Calculated properties

formula & case & functional & ⟨d(O–Al)⟩ over 2 Al neighbors of the defect O [Å] \\
\hline
wurtzite aluminium nitride & vacancy-O pair (Va$_\text{N}$–O$_\text{N}$), Cs-symmetric defect, net charge -2 & HSE06 at r²SCAN's lattice & 1.808 \\